KBa4Zn2Al3Bi in P-6m2, hexagonal | r2SCAN | r2SCAN electron-phonon resistivity at 300 K in the lowest-resistivity direction 25.81 μΩ·cm | ratio of the largest to the smallest principal resistivity calculated with r2SCAN 8.88 | r2SCAN electron-phonon resistivity at 77 K in the Ziman approximation 7.04 μΩ·cm | r2SCAN phonon-limited TCR at 300 K 0.355 % per K | Drude relaxation time at 300 K (r2SCAN) 25.8 fs | intraband plasma energy at the r2SCAN level 2.28 eV
Zr6OsSb2 in P-62m, hexagonal | r2SCAN | r2SCAN electron-phonon resistivity at 300 K in the lowest-resistivity direction 74.09 μΩ·cm | ratio of the largest to the smallest principal resistivity calculated with r2SCAN 4.23 | r2SCAN electron-phonon resistivity at 77 K in the Ziman approximation 32.15 μΩ·cm | r2SCAN phonon-limited TCR at 300 K 0.344 % per K | Drude relaxation time at 300 K (r2SCAN) 3.4 fs | intraband plasma energy at the r2SCAN level 3.07 eV
L12 TaIr3 in Pm-3m, cubic | r2SCAN | r2SCAN electron-phonon resistivity at 300 K in the lowest-resistivity direction 7.75 μΩ·cm | ratio of the largest to the smallest principal resistivity calculated with r2SCAN 1 | r2SCAN electron-phonon resistivity at 77 K in the Ziman approximation 1.13 μΩ·cm | r2SCAN phonon-limited TCR at 300 K 0.36 % per K | Drude relaxation time at 300 K (r2SCAN) 21.8 fs | intraband plasma energy at the r2SCAN level 5.38 eV
ZrTa2Tc2Os in P-3m1 | r2SCAN | r2SCAN electron-phonon resistivity at 300 K in the lowest-resistivity direction 4.56 μΩ·cm | ratio of the largest to the smallest principal resistivity calculated with r2SCAN 1.01 | r2SCAN electron-phonon resistivity at 77 K in the Ziman approximation 0.58 μΩ·cm | r2SCAN phonon-limited TCR at 300 K 0.374 % per K | Drude relaxation time at 300 K (r2SCAN) 40.2 fs | intraband plasma energy at the r2SCAN level 5.16 eV
CrB-type YGe | r2SCAN | r2SCAN electron-phonon resistivity at 300 K in the lowest-resistivity direction 13.93 μΩ·cm | ratio of the largest to the smallest principal resistivity calculated with r2SCAN 6.71 | r2SCAN electron-phonon resistivity at 77 K in the Ziman approximation 4.37 μΩ·cm | r2SCAN phonon-limited TCR at 300 K 0.36 % per K | Drude relaxation time at 300 K (r2SCAN) 11.6 fs | intraband plasma energy at the r2SCAN level 3.86 eV
ZrNiAl5 in P4/mmm, tetragonal | r2SCAN | r2SCAN electron-phonon resistivity at 300 K in the lowest-resistivity direction 14.68 μΩ·cm | ratio of the largest to the smallest principal resistivity calculated with r2SCAN 2.18 | Ziman resistivity ρ_e-ph at T = 77 K 2.01 μΩ·cm | r2SCAN phonon-limited TCR at 300 K 0.38 % per K | Drude relaxation time at 300 K (r2SCAN) 11.9 fs | intraband plasma energy at the r2SCAN level 4.79 eV
LaSi2 in P6/mmm | r2SCAN | r2SCAN electron-phonon resistivity at 300 K in the lowest-resistivity direction 25.17 μΩ·cm | ratio of the largest to the smallest principal resistivity calculated with r2SCAN 2.57 | Ziman resistivity ρ_e-ph at T = 77 K 4.84 μΩ·cm | r2SCAN phonon-limited TCR at 300 K 0.37 % per K | Drude relaxation time at 300 K (r2SCAN) 4.0 fs | intraband plasma energy at the r2SCAN level 6.19 eV
Li2PdAu in P4/mmm, tetragonal | r2SCAN | r2SCAN electron-phonon resistivity at 300 K in the lowest-resistivity direction 3.47 μΩ·cm | ratio of the largest to the smallest principal resistivity calculated with r2SCAN 1.85 | r2SCAN electron-phonon resistivity at 77 K in the Ziman approximation 0.68 μΩ·cm | r2SCAN phonon-limited TCR at 300 K 0.377 % per K | Drude relaxation time at 300 K (r2SCAN) 24.0 fs | intraband plasma energy at the r2SCAN level 7.05 eV
CrB-type VB in Cmcm | r2SCAN | r2SCAN electron-phonon resistivity at 300 K in the lowest-resistivity direction 8.86 μΩ·cm | ratio of the largest to the smallest principal resistivity calculated with r2SCAN 1.53 | Ziman resistivity ρ_e-ph at T = 77 K 0.36 μΩ·cm | r2SCAN phonon-limited TCR at 300 K 0.49 % per K | Drude relaxation time at 300 K (r2SCAN) 28.1 fs | intraband plasma energy at the r2SCAN level 4.15 eV
LaNi2Si2 in I4/mmm, tetragonal | r2SCAN | r2SCAN electron-phonon resistivity at 300 K in the lowest-resistivity direction 19.12 μΩ·cm
TiV4B4P3 in P3m1, trigonal | r2SCAN | r2SCAN electron-phonon resistivity at 300 K in the lowest-resistivity direction 19.21 μΩ·cm
ThGa2 in I4_1/amd, tetragonal | r2SCAN | r2SCAN electron-phonon resistivity at 300 K in the lowest-resistivity direction 31.61 μΩ·cm | ratio of the largest to the smallest principal resistivity calculated with r2SCAN 1.07 | r2SCAN electron-phonon resistivity at 77 K in the Ziman approximation 6.18 μΩ·cm | r2SCAN phonon-limited TCR at 300 K 0.35 % per K | Drude relaxation time at 300 K (r2SCAN) 51.6 fs | intraband plasma energy at the r2SCAN level 1.71 eV
Ni3CdInS2 in R-3m, rhombohedral | r2SCAN | r2SCAN electron-phonon resistivity at 300 K in the lowest-resistivity direction 11.66 μΩ·cm | ratio of the largest to the smallest principal resistivity calculated with r2SCAN 2.99 | r2SCAN electron-phonon resistivity at 77 K in the Ziman approximation 2.31 μΩ·cm | r2SCAN phonon-limited TCR at 300 K 0.375 % per K | Drude scattering time τ at 300 K 22.3 fs | intraband plasma energy at the r2SCAN level 3.83 eV
V3IrB4 in P-6m2, hexagonal | r2SCAN | r2SCAN electron-phonon resistivity at 300 K in the lowest-resistivity direction 25.36 μΩ·cm | ratio of the largest to the smallest principal resistivity calculated with r2SCAN 1.6 | r2SCAN electron-phonon resistivity at 77 K in the Ziman approximation 3.39 μΩ·cm | temperature coefficient of the phonon-limited resistivity at 300 K 0.41 % per K | Drude relaxation time at 300 K (r2SCAN) 13.7 fs | intraband plasma energy at the r2SCAN level 3.51 eV
Lu2PtZn in Fm-3m, cubic | r2SCAN | r2SCAN electron-phonon resistivity at 300 K in the lowest-resistivity direction 20.92 μΩ·cm | ratio of the largest to the smallest principal resistivity calculated with r2SCAN 1 | r2SCAN electron-phonon resistivity at 77 K in the Ziman approximation 4.56 μΩ·cm | r2SCAN phonon-limited TCR at 300 K 0.34 % per K | Drude relaxation time at 300 K (r2SCAN) 9.8 fs | intraband plasma energy at the r2SCAN level 4.89 eV
RbCo2P2 in I4/mmm, tetragonal | r2SCAN | r2SCAN electron-phonon resistivity at 300 K in the lowest-resistivity direction 12.51 μΩ·cm | ratio of the largest to the smallest principal resistivity calculated with r2SCAN 19.78 | r2SCAN electron-phonon resistivity at 77 K in the Ziman approximation 1.88 μΩ·cm | r2SCAN phonon-limited TCR at 300 K 0.401 % per K | Drude scattering time τ at 300 K 25.4 fs | intraband plasma energy at the r2SCAN level 3.25 eV
CeRu3C in Pm-3m | r2SCAN | r2SCAN electron-phonon resistivity at 300 K in the lowest-resistivity direction 16.31 μΩ·cm | ratio of the largest to the smallest principal resistivity calculated with r2SCAN 1 | r2SCAN electron-phonon resistivity at 77 K in the Ziman approximation 2.66 μΩ·cm | temperature coefficient of the phonon-limited resistivity at 300 K 0.36 % per K | Drude relaxation time at 300 K (r2SCAN) 16.3 fs | intraband plasma energy at the r2SCAN level 4.29 eV
Li2RhH2 in I4/mmm, tetragonal | r2SCAN | r2SCAN electron-phonon resistivity at 300 K in the lowest-resistivity direction 7.26 μΩ·cm
thorium hexaboride in Pm-3m, cubic | r2SCAN | r2SCAN electron-phonon resistivity at 300 K in the lowest-resistivity direction 6.66 μΩ·cm | ratio of the largest to the smallest principal resistivity calculated with r2SCAN 1 | r2SCAN electron-phonon resistivity at 77 K in the Ziman approximation 0.91 μΩ·cm | r2SCAN phonon-limited TCR at 300 K 0.48 % per K | Drude relaxation time at 300 K (r2SCAN) 16.9 fs | intraband plasma energy at the r2SCAN level 6.59 eV
Ti4RhPd in Cmmm, orthorhombic | r2SCAN | r2SCAN electron-phonon resistivity at 300 K in the lowest-resistivity direction 16.68 μΩ·cm | ratio of the largest to the smallest principal resistivity calculated with r2SCAN 1.56 | r2SCAN electron-phonon resistivity at 77 K in the Ziman approximation 2.86 μΩ·cm | r2SCAN phonon-limited TCR at 300 K 0.37 % per K | Drude relaxation time at 300 K (r2SCAN) 15.1 fs | intraband plasma energy at the r2SCAN level 4.01 eV
NiZn3 in I4/mmm | r2SCAN | r2SCAN electron-phonon resistivity at 300 K in the lowest-resistivity direction 7.66 μΩ·cm | ratio of the largest to the smallest principal resistivity calculated with r2SCAN 1.66 | r2SCAN electron-phonon resistivity at 77 K in the Ziman approximation 1.61 μΩ·cm | r2SCAN phonon-limited TCR at 300 K 0.35 % per K | Drude scattering time τ at 300 K 13.6 fs | intraband plasma energy at the r2SCAN level 6.39 eV
YBeAl3 in I4mm, tetragonal | r2SCAN | r2SCAN electron-phonon resistivity at 300 K in the lowest-resistivity direction 23.34 μΩ·cm | ratio of the largest to the smallest principal resistivity calculated with r2SCAN 1.18 | r2SCAN electron-phonon resistivity at 77 K in the Ziman approximation 2.75 μΩ·cm | temperature coefficient of the phonon-limited resistivity at 300 K 0.40 % per K | Drude relaxation time at 300 K (r2SCAN) 17.7 fs | intraband plasma energy at the r2SCAN level 3.36 eV
HfTi2Os3 in P4/mmm, tetragonal | r2SCAN | r2SCAN electron-phonon resistivity at 300 K in the lowest-resistivity direction 4.75 μΩ·cm | ratio of the largest to the smallest principal resistivity calculated with r2SCAN 1.02 | r2SCAN electron-phonon resistivity at 77 K in the Ziman approximation 0.56 μΩ·cm | r2SCAN phonon-limited TCR at 300 K 0.385 % per K | Drude scattering time τ at 300 K 62.3 fs | intraband plasma energy at the r2SCAN level 4.04 eV
Cu3Au-type LiAu3 | r2SCAN | r2SCAN electron-phonon resistivity at 300 K in the lowest-resistivity direction 8.19 μΩ·cm | ratio of the largest to the smallest principal resistivity calculated with r2SCAN 1 | r2SCAN electron-phonon resistivity at 77 K in the Ziman approximation 1.71 μΩ·cm | r2SCAN phonon-limited TCR at 300 K 0.35 % per K | Drude scattering time τ at 300 K 13.7 fs | intraband plasma energy at the r2SCAN level 6.60 eV